Calculated properties

L12 AuAg₃ was studied in PET-OMAD-S (machine-learned potential), where its shear modulus (VRH average) equals 41.59 GPa, its polycrystalline Young's modulus (Hill) equals 112.1 GPa, its second-order elastic constant C11 equals 161.4 GPa, its second-order elastic constant C12 equals 103.4 GPa and its second-order elastic constant C44 equals 52.93 GPa.